Compound & Symmetry & System & Theory & Remark & Result \\
\hline
noncrystalline TiO₂ having OH at an areal density of 4.1 per nm², plus the surface species produced by Ru(dmbd)(CO)₃ → Ru(dmbd)(CO)₂* + CO & - & H2 adsorbed, in-plane cell area 1.46 nm², pressure of the gas 10 Pa & transition-state theory on optB88-vdW//r2SCAN+rVV10 & not checked against measurements; one patch of a glass that a learned potential made & log10 of the fractional coverage of physisorbed or chemisorbed intact molecules in equilibrium with the gas at 250 °C, not counting reactions -6.9 \\
Ir(111)-(2×2) with 0.25 ML of O in fcc sites & - & surface Ir atom (bonded to 9 Ir, and to Cl of the adsorbate; 1.2 Å below the adsorbate-free surface's top heavy atom; one of 3 alike) beside reacted SiCl4 (split into Cl3Si (on Ir and O) and Cl (on Ir)), surface coverage 0.98 nm⁻² & PBEsol ΔSCF on r2SCAN+rVV10 geometries & its lab check passed, but had no case like this; other products may be lower & iridium 4f7/2 electron binding energy below the Fermi level after calibration against a single experimental peak 60.42 eV; Ir 4f7/2 chemical shift referenced to the substrate's own Ir 4f7/2 line -0.39 eV \\
amorphous InGaZnO₄ capped with amorphous SiO₂ & - & Si atom (bonded to 4 O at 1.61 to 1.65 Å; 0.2 Å into the amorphous SiO2 from the interface) in a stack & r2SCAN ΔSCF on HSE06 geometries & atoms' shifts narrowly missed their lab check; one small model of the interface; the frozen core made Si's shifts 12% too large in test molecules & Si 2p BE shift (reference: mean peak position inside the amorphous SiO₂ film) -0.19 eV \\
AsH₃ on clean Si(100)-p(2×2) with buckled dimers & - & coverage 0.85 per nm², reacted: split into AsH2 (on Si) and H (on Si), 1 As-H bond opened & ωB97M-V//r2SCAN+rVV10 & the same calculation in r2SCAN+rVV10 missed its lab check; other products may be lower & reactive adsorption energy E_ads vs. gas-phase adsorbate (more negative = stronger binding) -2.13 eV \\
gas-phase ion-pair formation e⁻ + YH(OEt)2 → YH(OEt)⁺ + OEt⁻ + e⁻ & - & - & B2GP-PLYP-D3(BJ)//ωB97X-D3(BJ) & not checked against measurements & thermochemical reaction threshold ΔE(0 K) 9.00 eV \\
a-InGaZnO₄ obtained at a quenching rate of 3 K ps⁻¹ & - & Zn atom (bonded to 4 O; 2.79 Å from the defect) at interstitial H (charge +1; as a hydroxyl; nearest metals Zn at 2.4 Å, Zn at 2.5 Å, In at 2.7 Å, Ga at 2.7 Å and Zn at 2.8 Å) & LAK on r2SCAN geometries & such values missed their lab check; a learned potential made the glass; includes a lasting rearrangement of the glass & QCC C_Q for Zn-67 -15.0 MHz \\
ZnO (wurtzite), Ca content 25% of cation sites & - & (0001) film, ε_xx = ε_yy = 0%, single SQS cell (Zn₃₆Ca₁₂O₄₈) & r2SCAN+rVV10 & - & mean Zn charge state from Bader partitioning, positive for electron loss 1.27 e; mean Ca charge state from Bader partitioning, positive for electron loss 1.54 e; mean O charge state from Bader partitioning, positive for electron loss -1.34 e \\
zinc sulphide & F-43m & γ-line for a rigid shift of 1/6[11-2] on the (111) plane, glide set, n-type, free carriers 10×10²⁰ /cm³ & PBEsol on r2SCAN geometries & not checked against measurements & unstable stacking fault energy γ_usf with relaxation only normal to the slip plane 792 mJ/m²; γ-surface energy at the full slip vector, atoms relaxed only perpendicular to the slip plane 21.4 mJ/m² \\